Calculated properties

CdZn2Se3 [P3m1], neutral Zn-site vacancy (V_Zn) (site 2 of 2), periodic cell with 24 atoms by GGA-PBE => mean outward NN displacement Δr around the defect -0.078 Å, maximum change in position of a host atom 0.261 Å
In2Ga3AlP6 [Cm], Cd at the In position (Cd_In) (site 2 of 2), x_Cd = 16.7% by GGA-PBE (remark: doubtful) => net μ_spin per cell 0.354 Bohr magnetons, largest on-site spin moment 0.038 Bohr magnetons
BiSbTe4 [C2/m] by GGA-PBEsol => electronic DOS in a window of about ±0.2 eV centered on the Fermi energy 0.572 states/eV per atom
Sr2CN2Cl2 [C2/m], S substituting for N, 12.5% S by GGA-PBEsol => unit-cell parameter a 9.648 Å, lattice constant b 4.296 Å, lattice constant c 7.315 Å, average nearest-neighbor distance at the doped site 1.721 Å, volumetric strain based on volume per atom 3.627 %
InGa2P2As [Imm2], (010) surface plane, d_slab = 6.0 Å by PBEsol+D3(BJ) (remark: doubtful: it includes the strain energy of another functional's geometry) => specific surface energy 1.05 J/m2
Ti, thin (001)-oriented layer, about 12 Å thick, with silver in place of the outermost titanium by GGA-PBE => work function Φ 3.70 eV
MoReSe4 [Cm], two-dimensional structure, 2-layer by PBE+D3(BJ) => work function Φ 4.17 eV
zincblende InN, (110) surface plane, d_slab = 7.1 Å by GGA-PBE => calculated min. direct gap 0.691 eV [observed: bulk InN (zincblende, F-43m): band gap 0.61 eV (direct)]
GeBiTe2 [P2/m], (110) surface, 9.2 Å film by GGA-PBE (remark: doubtful: it includes the strain energy of another functional's geometry) => specific surface energy 0.14 J/m2
CuAlNBr [I2_12_12_1], neutral Li interstitial defect (Li_i), +1.6% biaxial epitaxial strain on (001) (ordered-phase indexing), 32-atom simulation cell, elemental phases as reference by GGA-PBEsol => formation energy -0.19 eV
ordered Ga0.2Al0.8P [I-4], (100) surface plane, d_slab = 4.4 Å by GGA-PBE => ionization energy 5.76 eV
Hf2ZrCN2 [P3m1], neutral Hf vacancy (next to 3 C and 3 N), 24-atom cell, from the pure elements by r2SCAN+SOC (remark: doubtful: it includes the strain energy of another functional's geometry) => formation energy 4.45 eV